Simulation summary

## bare monoclinic WO3(001) substrate, ordered monolayer of the carboxylic acid C7HF5O2 (R-COOH → RCOO* + H*, R = pentafluorophenyl, H* on a surface anion), 1.84 molecules/nm², 1 per cell
BEEF-vdW on rev-vdW-DF2 geometries results
remark: this kind of calculation missed its lab check; such changes were mostly too negative; protons moved, so the layer isn't quite the equation's product
coating-induced vacuum level shift without band bending: -0.79 eV

## amorphous In-Zn-O with In:Zn = 2:1, O atom (bonded to 3 In and 1 Zn at 1.99 to 2.31 Å), defect-free, melt-quenched sample 8
HSE06 on r2SCAN geometries results
remark: such values missed their lab check; a learned potential made the glass; the sign means little, as η is near 1
¹⁷O quadrupole coupling constant (C_Q): -2.66 MHz

## amorphous In-Ga-O with In:Ga = 1:2, H atom (neighbours Ga at 1.56 Å (which has 4 O); nearest O at 2.62 and 2.63 Å; H at 2.29 Å) at an O vacancy holding two H (charge 0; as two H on metals; the missing O was bonded to 3 Ga; nearest metals Ga at 1.9 Å, Ga at 2.3 Å, Ga at 2.4 Å, Ga at 2.9 Å and Ga at 3.0 Å)
DFT (r2SCAN) results
remark: such values missed their lab check, which had only other elements; a learned potential made the glass
²H QCC (C_Q): 0.078 MHz
η (EFG): 0.08

## (10-10) surface of GaN with one NH2 group bonded to each outermost gallium and one hydrogen atom to each outermost nitrogen, band of the N-H stretch of weakly hydrogen-bonded NH bonded to Ga and Si (one mode per cell) at the reacting site after the step N-H* + SiMe3(NMe2) → N-SiMe3* + HNMe2, 1.0 nm² surface cell
DFT-PBEsol results
remark: another conformer than in r2SCAN+rVV10; the product may have lower forms
d_avg of the bonds involved in the stretching mode: 1.035 Å

## reaction Ti(N(CH3)2)4* → Ti(N(CH3)2)3* + N(CH3)2* on Si-terminated C54-TiSi2(111) precovered with 8.8 Si per nm², supercell area of 1.82 nm²
optB88-vdW//rev-vdW-DF2 results
remark: the same calculation in rev-vdW-DF2 missed its lab check on clean surfaces' barriers; the barrier may be far too high, as the path may not begin at the reactant's lowest pose; the search may have missed a lower arrangement of the layer
barrier height from the adsorbed reactant to the transition state: 0.42 eV
transition-state energy referenced to the vapor-phase reactant: -1.38 eV

## NiSi2 (space group Fm-3m), N trapped at a vacancy of Ni, N next to 3 Si, including the vacancy's formation, N taken from N2 gas, removed Ni referred to the pure element
r2SCAN+rVV10 on rescaled r2SCAN geometries results
remark: not checked against measurements
solution energy without ZPE correction: 2.71 eV
dissolution energy with r2SCAN zero-point correction: 2.74 eV

## [Ce(C6H6O7)(H2O)6]+ (solvent: water), capped square antiprismatic, doublet, ligand bound by 1 alcohol OH and 2 carboxyl O, protonated at carboxyl O and coordinated alcohol O; ligand, in any protonation state: citrate
B3LYP-D4/C-PCM with 12 explicit outer waters results
average distance from cerium to the coordinated carboxyl oxygen: 2.463 Å
average bond distance between Ce and the ligand's alcohol OH group: 2.688 Å
average cerium–water bond length: 2.631 Å
number of H-bonds donated by the solute to the outer waters: 10
number of H-bonds accepted by the solute from the outer waters: 6

## near-interfacial V_O defect with one H atom added, a-HfO2 on a-SiO2, model #2, 0.3 Å into the a-HfO2 from interface 1
hybrid DFT (HSE06) results
remark: one site in one model
net spin magnetic moment in charge state 0: 1 μ_B
minimum bond length at the H atom (H–Si bond), charge state 0: 1.628 Å
IAO charge on the hydrogen atom (q = 0): -0.22 e
largest atomic Hirshfeld spin population, on Si, charge state 0: 0.31 μ_B